First-principles data

| crystal | symmetry | theory | calculated direct band gap [eV] |
|---|---|---|---|
| NaBaZrSbO6 | P4/nmm | HSE06 | 5.24 |